Calculated properties

Ba2CdB2O6 (space group C2/m, No. 12) / DFT-HSE06 / shortest interatomic distance 1.370 Å
KRb2Pb2Cl8 (space group P-1) / DFT-r2SCAN / calculated bandgap 0.00 eV